formula; case; functional; remark; bulk-to-segregation-site energy difference for the solute, substitutional in bulk MoSi2 as reference (negative = exothermic segregation) [eV]
Cl_Si at the (211) twin boundary in C11b MoSi2; one solute per 0.85 nm² of GB, occupying the Si site that is most compressed; r²SCAN; not checked against measurements; -0.73